Computed values

Q: What does DFT-r2SCAN give for tellurium at the selenium position in tetragonal GeSe2 (I-42d) (site fraction 1/32)?
A: The substitutional energy is 0.5 eV.

Q: What does r²SCAN+SOC give for Sn substituting for Ga (next to 6 Mg and 3 Sc) in MgScGa (P31m) (1 in 9)?
A: The substitutional energy is 0.4 eV.

Task: estimate the DFT-HSE06 result for Mn substituting for Ni in Ti3NiGe2Si2 (Pm) (1 in 4).
Answer: substitutional energy 0.4 eV

Task: estimate the DFT-HSE06 result for tin at the silicon position (next to 2 Fe and 7 Zr) in orthorhombic Fe2Si3Zr3 (Cmcm) (site fraction 1/18).
Answer: substitutional energy 1.2 eV

Task: estimate the r²SCAN+SOC result for lead at the bismuth position in orthorhombic BiCu4Sn3 (Pmm2) (site fraction 1/4) (remark: doubtful: it includes the strain energy of another functional's geometry).
Answer: substitutional energy -0.1 eV

Q: What does DFT (LDA) give for chlorine at the oxygen position (site 4 of 4) in orthorhombic Ba3O7Sn2 (Cmmm) (site fraction 1/14) (remark: doubtful: it includes the strain energy of another functional's geometry)?
A: The substitutional energy is 1.3 eV.

Task: estimate the GAM result for chlorine at the bromine position (site 1 of 3) in orthorhombic Br3CuRb2 (Pnma) (site fraction 1/24) (remark: doubtful: it includes the strain energy of another functional's geometry).
Answer: substitutional energy -0.3 eV

Q: What does r²SCAN+D4 give for copper at the cadmium position (4-fold site) in orthorhombic Cd2OS (Pnma) (site fraction 1/16)?
A: The substitutional energy is 1.6 eV.

Task: estimate the DFT-PBEsol result for indium at the zinc position in a sheet of S2SnZn (site fraction 1/8).
Answer: substitutional energy 1.0 eV

Q: What does SevenNet-l3i5 (machine-learned potential) give for tungsten at the cobalt position in D019 Co3Mo (P6_3/mmc) (site fraction 1/18)?
A: The substitutional energy is 0.6 eV.

Q: What does DFT-HSE06 give for lead at the indium position (next to 2 Sb and 4 Se) in tetragonal In2SbSe (P4/mmm) (site fraction 1/16) (remark: doubtful)?
A: The substitutional energy is 0.1 eV.

Task: estimate the DFT-HSE06 result for manganese at the tantalum position (3-fold site) in rhombohedral C3MoNbTa2 (R3m) (site fraction 1/8).
Answer: substitutional energy 0.6 eV